First-principles data

compound & space group & case & theory & remark & E$_{vac}$ − E$_{VBM}$ [eV] \\
\hline
KCuTe(11-20) surface & P6$_{3}$/mmc, #194 & t$_{film}$ = 11.0 Å & DFT-HSE06 & - & 4.50 \\
protactinium tetrachloride(001) surface & I4$_{1}$/amd, #141 & t$_{film}$ = 11.2 Å & DFT-HSE06 & - & 6.09 \\
Ca$_{2}$Hf$_{3}$O$_{8}$(100) surface & C2/m, #12 & t$_{film}$ = 10.5 Å & OFR2 & - & 4.03 \\
MgZn2P2 & P-3m1 & (11-20) surface, 7.8 Å film & HISS & - & 5.16 \\
ScBi$_{2}$SbSe$_{6}$ & Cm, #8 & 2D sheet, layer count 2 & HISS & doubtful & 6.25 \\
Sb$_{2}$Te$_{5}$ & C2/m, #12 & 2D sheet, 1-layer slab & rVV10 & - & 5.27 \\
NaAlP2Se6 & - & As substituting for P in a sheet, 7.14% As & r2SCAN+rVV10 & - & 6.45 \\
Ca$_{2}$PbBr$_{6}$ & - & Cl$_{Br}$ (next to 1 Ca and 2 Pb) in a sheet, 1 out of 18 & HSEsol & - & 7.78 \\
ordered Mg$_{0.25}$Cd$_{0.25}$Zn$_{0.5}$Te(11-20) surface & R3m, #160 & t$_{film}$ = 6.6 Å & DFT-r2SCAN & - & 5.59 \\
ordered PbSe$_{0.5}$Te$_{0.5}$(100) surface & Pmmn, #59 & t$_{film}$ = 4.4 Å & DFT-HSE06 & - & 4.82 \\
CdHg$_{2}$SeTe$_{2}$(100) surface & Imm2, #44 & t$_{film}$ = 4.5 Å & DFT (LDA) & - & 5.37 \\
BaYNO & Pca21 & (110) surface, 10.9 Å film & HISS & - & 2.82 \\